Computed values

| compound | symmetry | theory | remark | highest Γ-point phonon frequency [cm^-1] |
|---|---|---|---|---|
| MoNi3 | Pm-3n, No. 223 | PBEsol | without LO-TO splitting | 413 |
| LaRuZnB2 | I-4m2, No. 119 | HSE12s | without LO-TO splitting | 527 |